Task: estimate the HSE06 result for the point defect Ca$_{Al}$ in α-aluminum(III) oxide (charge +1, spin 1, about C1 symmetry, nucleus: O with 4 Al at 1.87 to 2.16 Å and 1 O at 2.14 Å, with the most spin, mean of 2 alike).
Answer: p contribution to the site's PAW-sphere spin magnetisation 0.399 electrons

Task: estimate the PBEsol ΔSCF on r²SCAN+rVV10 geometries result for a surface Hf atom (bonded to 6 O, and to N of the adsorbate; 1.5 Å below the adsorbate-free surface's top heavy atom) beside the adsorbed product of the step O-W(NtBu)2(NMe2)* + H2O → O-W(NtBu)2(OH)* + HNMe2 (earlier: W(NtBu)2(NMe2)2 binds at O-H and loses NMe2 as HNMe2) on hydroxylated monoclinic HfO2(-111), with 2.3 terminal OH and 2.3 bridging OH per nm² (coverage 0.76 per nm²) (remark: its lab check passed, but had no case like this; the product may have lower forms; less sure for a transition metal in a compound).
Answer: Hf 4f7/2 CLS relative to the substrate component 0.20 eV